Simulation summary

TaAu5 (C2/m, No. 12), (110) face, thickness t = 11.1 Å | PBEsol | density of states within about 0.2 eV of the Fermi level 0.565 states/eV per atom
CaMgPt2Al, (100) thin film, roughly 10 Å in thickness, outermost Al sites occupied by Zn | r2SCAN (remark: doubtful) | density of states within about 0.2 eV of the Fermi level 0.393 states/eV per atom
ZrNbTe4 (C2/m, No. 12) | HSEsol | density of states within about 0.2 eV of the Fermi level 0.439 states/eV per atom
TaNb2 (I4/mmm, No. 139) | HISS+SOC | density of states within about 0.2 eV of the Fermi level 1.162 states/eV per atom | mean Fermi velocity 5.390 10⁵ m/s
V5Pt4Ni (P4/mmm), (101) surface, 5.3 Å film | BEEF-vdW | density of states within about 0.2 eV of the Fermi level 1.098 states/eV per atom
corundum-type V2O3 (R-3c, No. 167), (10-11) face, thickness t = 6.0 Å | PBEsol+SOC | density of states within about 0.2 eV of the Fermi level 0.484 states/eV per atom | largest spin moment on one atom 2.083 μB | largest orbital moment on one atom, in size 0.038 μB
ZrMoTe4 (Cm, No. 8), two-dimensional structure, 2-layer-thick film | v2-sregTM (remark: doubtful: the average over energy may be far from the value at the Fermi level itself, and can even change the other way) | density of states within about 0.2 eV of the Fermi level 0.629 states/eV per atom
CaNbBi2O8 (Cmmm, No. 65), (010) face, thickness t = 3.6 Å | r2SCAN+D3(BJ)-ATM | density of states within about 0.2 eV of the Fermi level 0.526 states/eV per atom
HfCu4Zn4 (I4/mmm, No. 139), (100) face, thickness t = 8.4 Å | PBEsol (remark: doubtful) | density of states within about 0.2 eV of the Fermi level 0.342 states/eV per atom
Ti2VSi6 (C222, No. 21) | HSE06 | density of states within about 0.2 eV of the Fermi level 0.258 states/eV per atom
CaY2O2 (I4/mmm, No. 139) | MS-PBEl | density of states within about 0.2 eV of the Fermi level 0.516 states/eV per atom
CoTe (P4/nmm), sheet, 2 layers | rVV10 | density of states within about 0.2 eV of the Fermi level 1.093 states/eV per atom
Ti8Ta6Al (R-3), (10-11) surface, 11.8 Å film | HISS | density of states within about 0.2 eV of the Fermi level 0.675 states/eV per atom
Y3PtAl3Ge2 (P-62m) | r2SCAN | density of states within about 0.2 eV of the Fermi level 0.400 states/eV per atom
CaIrO4 (P21/c, No. 14), (010) face, thickness t = 7.7 Å | PBEsol | density of states within about 0.2 eV of the Fermi level 0.518 states/eV per atom | spin polarisation near the Fermi level 7.31 % | largest spin moment on one atom 0.436 μB
AgCuIn2Bi2 (F222, No. 22) | r2SCAN+SOC | density of states within about 0.2 eV of the Fermi level 0.407 states/eV per atom